Simulation summary

GAM gives hafnium digermanide (C2/c) a DOS near E<sub>F</sub> (about ±0.4 eV) of 0.313 states/eV per atom. PET-OMat-S (machine-learned potential) predicts that Zr<sub>2</sub>Ti<sub>3</sub>C<sub>4</sub>N (Immm) has a bulk elastic modulus of 236 GPa. HSE06 predicts that the (100) surface of ZrTiSn (I4/mmm) (7.9 Å film) has a work function Φ of 4.04 eV. HSE12s gives β-dichromium nitride (10-10) (4.1 Å thick) (remark: doubtful: the cells may be in different spin or electronic states, so their differences needn't come from the stated change) a DOS near E<sub>F</sub> (about ±0.2 eV) of 0.696 states/eV per atom. HSE06 gives MgHgZn2S4 (R3m) a unit cell dimension a of 3.959 Å, a unit cell dimension c of 39.01 Å, a ρ of 4.552 g cm⁻³, a mean nearest-neighbour (NN) spacing of 2.395 Å and a shortest interatomic contact of 2.346 Å. rVV10 predicts that MgSb2F8 (C2/m) (remark: without LO-TO splitting) has a highest-frequency Γ mode without LO–TO splitting of 516 cm⁻¹. r2SCAN predicts that the (11-20) surface of LaRhGe (P63/mmc) (8.5 Å film) has a DOS near E<sub>F</sub> (about ±0.2 eV) of 0.588 states/eV per atom. PBEsol gives RbLiH<sub>2</sub>Br<sub>4</sub> (I222) a bulk elastic modulus of 12 GPa. PET-OMAD-S (machine-learned potential) predicts that Nb<sub>5</sub>Ru (Cmmm) has a heat of formation of -0.13 eV atom⁻¹. PBEsol predicts that SrZrPdTe3 (P21/m) has a heat of formation of -1.09 eV atom⁻¹. r2SCAN predicts that a neutral Ge monovacancy (site 2 of 2) in Si<sub>2</sub>CGe (Cmm2) (32 atoms/cell) has a mean outward displacement of first-shell atoms from the defect site of -0.489 Å and a largest atomic shift in the host crystal of 1.624 Å. SevenNet-0 (machine-learned potential) predicts that LaCuO<sub>3</sub> (P2<sub>1</sub>/c) has a lowest zone-centre optic mode frequency (negative when imaginary) of 56.10 cm⁻¹. r2SCAN predicts that Na substituting for Ag in chalcopyrite AgAlSe2 (I-42d) (1 in 10) has a substitution energy E<sub>sub</sub> of -1.82 eV. HSE06 predicts that a substitutional vanadium impurity at the Hf site in Hf<sub>2</sub>IrNi<sub>3</sub>Si<sub>4</sub> (P-4m2) (on 1 of 8 sublattice sites) has a DOS near E<sub>F</sub> (about ±0.4 eV) of 0.232 states/eV per atom, a spin polarization around the Fermi energy of 5.16 %, a M<sub>tot</sub> per cell of 1.89 μ_B and a largest local magnetic moment (spin contribution) of 2.305 μ_B. WC gives Pd<sub>4</sub>AuCu (101) (P4/mmm) (10.7 Å thick) a work function Φ of 4.96 eV. HSE06 gives Ca<sub>5</sub>MnP<sub>4</sub> (Cm) (remark: not the ground state) a net spin moment of 0.50 μB per atom. AM05 predicts that a substitutional Al impurity at the Ga site in Sr<sub>2</sub>RuGa (R3m) (14.3% Al-doped) has a DOS near E<sub>F</sub> (about ±0.4 eV) of 0.693 states/eV per atom. PBEsol predicts that a neutral O interstitial in cubic perovskite SrFeO3 (Pm-3m) (35-atom cell, from the pure elements) has a ΔE<sub>f</sub> of 1.91 eV. HSE06 gives a substitutional Ge impurity at the Sb site in K<sub>2</sub>Li<sub>4</sub>AsSb (Pmm2) (on 1 of 4 sublattice sites) (remark: doubtful) a calculated maximum gap around the Fermi energy of 0.586 eV. HSE06 predicts that TiPtAu (110) (I4mm) (9.4 Å thick) (remark: doubtful: it includes the strain energy of another functional's geometry) has an E<sub>surf</sub> of 1.60 J m⁻². LDA gives a substitutional As impurity at the Si site (site 5 of 8) in GeSi<sub>4</sub>C<sub>2</sub> (Cm) (on 1 of 24 sublattice sites) (remark: doubtful: it includes the strain energy of another functional's geometry) a substitution energy E<sub>sub</sub> of 0.23 eV. DD-r2SCANH gives a substitutional Al impurity at the Ge site (site 2 of 2) in SnGe<sub>2</sub>SiSe<sub>8</sub> (P2) (on 1 of 8 sublattice sites) (remark: doubtful: the k-mesh, or the interpolation on it, may be too coarse) a calculated maximum gap around the Fermi energy of 2.300 eV. r2SCAN gives silver orthosilicate (001) (P4<sub>2</sub>/n) (4.6 Å thick) an E<sub>vac</sub> − E<sub>VBM</sub> of 6.13 eV. r2SCAN predicts that a neutral Sb monovacancy in a sheet of GaAl<sub>3</sub>N<sub>3</sub>Sb (32 atoms/cell) (remark: doubtful) has a work function Φ of 4.45 eV.